When CoFeSi2 (P21/m) is calculated with r²SCAN, the density ρ is 6.07 g/cc, the E_hull (compound itself excluded from the hull) is 105 meV/atom, the cohesive energy of the solid is 4.97 eV/atom and the density of states at the Fermi level is 0.30 per eV per atom.
We ran r²SCAN on AlGa12InN14 (R3) and found that its cell volume per atom is 11.6 Å3/atom.
When La2W3O12 (Ia-3d) is calculated with r2SCAN0, the calculated direct gap E_g^dir is 7.47 eV, the density ρ is 4.58 g/cc and the E_hull (compound itself excluded from the hull) is 75 meV/atom. Experiment gives La2W3O12 (C2/c) a density of 6570 kg/m³, or 6.57 g/cm³.
When Ga2SnS3 (P3m1) is calculated with HSE06, the calculated direct gap E_g^dir is 2.45 eV and the calculated E_gap with SO coupling is 1.95 eV.
When InTaCN2F4 (I-4m2) is calculated with HSE06, the calculated direct gap E_g^dir is 3.80 eV, the calculated E_gap with SO coupling is 3.66 eV, the density ρ is 3.17 g/cc and the E_hull (compound itself excluded from the hull) is 93 meV/atom.
When Mo3Te3I (R-3) (start: r²SCAN) is calculated with G0W0@r2SCAN, the G0W0 electron lifetime at 2 eV is 5.9 fs, the λ_IMFP of electrons at an energy of 2 eV (G0W0) is 1.0 nm, the hot-hole lifetime at 2 eV (G0W0) is 3.0 fs, the inelastic mean free path (IMFP) of 2 eV holes from G₀W₀ is 0.5 nm and the λ_IMFP of electrons at an energy of 5 eV (G0W0) is 0.7 nm.
When ZnBeSe2 (I-42d) is calculated with r2SCAN+rVV10, the calculated direct gap E_g^dir is 3.08 eV.
We ran r²SCAN on RhInO3 (R-3) and found that its calculated energy band gap is 1.62 eV.